Calculated properties

HSE06 on r²SCAN geometries run on melt-quenched amorphous InGaZnO4 (quench rate 270 K/ps), O atom (bonded to 1 In and 3 Zn; 3.31 Å from the defect) at an O vacancy (charge 0; the missing O was bonded to 2 In and 1 Ga; nearest metals Ga at 1.7 Å, In at 2.0 Å, In at 2.5 Å, Zn at 2.9 Å and In at 3.0 Å) (remark: such values missed their lab check; a learned potential made the glass) finished: nuclear quadrupole coupling constant C_Q of ¹⁷O = 2.04 MHz
scalar-relativistic PBE0 run on single gas-phase pair of neutral Ar and Bi atoms, lowest potential curve found, separated-atom asymptote set to zero (remark: not checked against measurements) finished: interaction energy at a separation of 0.7 Å = 728.5 eV, interaction energy at a separation of 0.8 Å = 449.5 eV, interaction energy at a separation of 0.9 Å = 289.5 eV
LAK on r²SCAN geometries run on amorphous Ga-Zn mixed oxide with a molar Ga-to-Zn ratio of 1:1, Zn atom (bonded to 4 O at 1.92 to 2.05 Å) (the lower in coupling of 2 such), pristine, quenched model 1 (remark: such values missed their lab check; a learned potential made the glass) finished: QCC C_Q for Zn-67 = -19.8 MHz
HSE06 run on C15 LaOs2 [Fd-3m], r2SCAN lattice parameters and atomic positions finished: ρ₀ × λ, isotropic constant electron mean free path = 11.7 ×10⁻¹⁶ Ω m²
HSE06 on r²SCAN+rVV10 geometries run on free-standing (001) slab of polar orthorhombic (Pca21) HfO2 with 2 cation layers, polar c axis, 1×2 supercell, 1 O²⁻ added to the positive surface and as many removed from the negative surface per 52 Å² cell, surfaces labeled by the as-cut polarization (remark: not checked against measurements; the film left that phase as it relaxed, and what it became depends on the search; the k-mesh can miss a band edge) finished: ionization potential E_vac − E_VBM at the positively polarized surface = 8.94 eV, E_vac − E_VBM at the negative polar surface = 8.94 eV, electron affinity of the positive polar surface = 3.41 eV, χ (P⁻ surface) = 3.41 eV, calculated energy gap (counting any surface states) = 5.52 eV
HSE06-D3(BJ)//r²SCAN+rVV10 run on amorphous SiO2 with 4.1 OH per nm², reaction O-[C2H6ClSi]* + Ru(EtCp)2 → O-Ru(EtCp)* + [C2H6ClSi]EtCp (Ru(EtCp)2 = bis(ethylcyclopentadienyl)ruthenium) at a full inhibitor layer of dichlorodimethylsilane (bound by SiMe2Cl2 + H* → SiC2H6Cl* + HCl; 2.8 per nm²), less one molecule per cell,, 1.45 nm² cell (remark: not checked against measurements; one patch of a glass that a learned potential made; the slab has a lower form) finished: overall energy change of reaction from isolated reactants to isolated products = 3.27 eV
rev-vdW-DF2 run on O substituting for one Ta atom at a depth of 1.3 Å in Al-terminated Al3Ta(110), O moves off-site on relaxation (remark: metastable, as the impurity lies lower away from the site) finished: h_O above the clean-surface top atomic plane = -0.02 Å, O displacement from the ideal lattice site = 1.93 Å, nearest-neighbor O–Al distance = 1.82 Å, net Bader charge of O = -1.75 e, largest shift in a host atom's position = 0.41 Å
B2GP-PLYP-D3(BJ)//ωB97X-D3(BJ) run on ion-pair production in the gas phase (e + SnS2 → SnS⁺ + S⁻ + e) (remark: not checked against measurements) finished: reaction threshold energy from thermochemistry at 0 K = 9.46 eV
RPA@PBEsol//r²SCAN+rVV10 run on OH adsorbed on bare θ-TaN(0001), ending in Ta, coverage 1.12 per nm², intact (remark: not checked against measurements; the surface is metastable, as it has a lower form; at best metastable, as a reacted form is lower in r2SCAN+rVV10) finished: E_ad (negative values indicate attraction to the surface) = -5.22 eV
LDA run on TiO2 crystallized in the anatase phase, film with -2% equibiaxial strain in the (001) plane, I41/amd symmetry, undistorted anatase axes ordered a ≤ b (remark: the same calculation in PBEsol on the r2SCAN+rVV10 structure missed its lab check) finished: a-axis high-frequency permittivity ε_∞ = 6.82, ion-clamped dielectric constant along b = 6.82, ε_∞ along c = 6.15
LDA run on polar orthorhombic HfO2 with Ti substituting for 6.25% of the cations, single-domain (001) epitaxial film at -1% in-plane biaxial strain, single Hf30Ti2O64 SQS, 1 ∥ long axis, 3 ∥ polarization defined relative to the fluorite phase (remark: not checked against measurements) finished: e33 = -1.18 C m⁻², e31 = -1.15 C m⁻², e32 = -1.47 C m⁻², e15 = -0.13 C m⁻², e24 = 0.84 C m⁻²
B2GP-PLYP-D3(BJ)//ωB97X-D3(BJ) run on gas-phase dissociative ionization e⁻ + Ni(CO)3(NMe3) → Ni(CO)3⁺ + NMe3 + 2 e⁻ (remark: not checked against measurements; the double hybrid and the other functionals disagree) finished: reaction threshold energy from thermochemistry at 0 K = 10.82 eV
DD-RSH-CAM run on α-trisilicon tetranitride, tantalum interstitial finished: closest tantalum–nitrogen distance, charge state -3 = 2.12 Å, closest tantalum–nitrogen distance, charge state -5 = 2.22 Å
PBEsol run on diamond-cubic Ge [Fd-3m], N on Ge's site, at the measured lattice, charge 0, Td symmetry, local vibrational mode: the only one, 3-fold degenerate (remark: the cell may be too small; may depend on the cell's size and k-points) finished: harmonic vibrational wavenumber = 363 cm⁻¹
optB88-vdW//rev-vdW-DF2 run on *SiBrCl → *SiCl + *Br on NbSi2(10-12) (Si-terminated) (remark: not checked against measurements) finished: Δ_rE for separately adsorbed species = -0.90 eV
r²SCAN+rVV10 run on HF adsorbed on bare MgO(100), coverage 0.71 per nm², reacted: split into F (on Mg) and H (on O), 1 F-H bond opened (remark: not checked against measurements) finished: reactive chemisorption energy, gas-phase reference (negative = exothermic) = -1.14 eV
PBEsol run on scandium-doped wurtzite AlN (16.7% of cation sites), (0001) layer biaxially strained by +3%, one quasi-random Al40Sc8N48 structure, one polar domain (remark: not checked against measurements) finished: e33 = 3.09 C m⁻², e31 = -0.63 C m⁻², e15 = -0.11 C m⁻², e31,f piezoelectric coefficient of a substrate-clamped film = -2.72 C m⁻²
ωB97M-V//ωB97X-D3(BJ) run on gaseous WSCl, name: chlorosulfidotungsten finished: ΔE for cation relaxation from the neutral equilibrium structure = -0.71 eV
LC-ωPBE-D3(BJ)/SMD//B3LYP-D4 run on aqueous cleavage of the Si-O bond of Si(OH)2-O in the ring Si(OH)2O(Si(OH)2O)2 (a cluster model of strained SiO2) by water (helped by H3PO4), with 3 extra explicit water molecules and 1 M etchant, via a direct route with no adduct, other than the lowest route identified (remark: this method missed its lab check) finished: Gibbs free energy barrier at 25 °C (largest rise from the reactants or any preceding minimum) = 86.2 kJ/mol
r2SCAN run on 2H-aluminium nitride, complex formed by a missing aluminum atom and silicon substituting for aluminum, charge -2, atom: N with 1 Si at 1.68 Å and 2 Al at 1.83 to 1.84 Å, 1.7 Å from the defect finished: net Bader charge on N in the ground state = -2.31 e, N Bader charge variation ΔQ with respect to the perfect lattice = 0.09 e
optB86b-vdW run on antiparallel bilayer of WSi2N4 on MoSi2N4 midway between AbBcBbA BaAcAaB and AbBcBbA CbBaBbC stacking, atomic planes listed from the bottom, A/B/C for anions, layers strained to share one in-plane unit cell (remark: not checked against measurements) finished: electrostatic potential difference (vacuum above minus vacuum below) = 1.8 mV
ωB97M-V//ωB97X-D3(BJ) run on Zr(SH)2⁺ formation via neutral loss of SH from Zr(SH)3⁺ in the gas phase (remark: not checked against measurements) finished: D(0 K) = 3.74 eV
DD-PBE0 on HSE06 geometries run on sinoite (disilicon dinitride oxide), iron substituting for silicon, q = +1, S = 3/2, approximately C1 symmetry (remark: the ground state is unsure) finished: total iron spin population = 3.36 electrons, total nitrogen spin population = -0.62 electrons, total oxygen spin population = 0.18 electrons, total silicon spin population = 0.08 electrons
B2GP-PLYP-D3(BJ)//ωB97X-D3(BJ) run on the gas-phase dissociative ionization e⁻ + IrCp(chd) → Ir(chd)⁺ + Cp + 2 e⁻, chd: 1,3-cyclohexadiene (remark: not checked against measurements) finished: reaction threshold energy from thermochemistry at 0 K = 11.68 eV